DFT results

Q: What does r2SCANh give for Br1 I2 Li2 Na1 (I4/mmm) (remark: doubtful: it includes the strain energy of another functional's geometry)?
A: The enthalpy of mixing ΔH_mix from the I4/mmm end members Na3BrI2 and Li3BrI2 is 4.309 meV atom⁻¹.

Q: What does HSE06 give for Br1 I2 Li1 Na2 (Cmcm) (remark: doubtful: it includes the strain energy of another functional's geometry)?
A: The enthalpy of mixing ΔH_mix from the I4/mmm end members Na3BrI2 and Li3BrI2 is 9.078 meV atom⁻¹.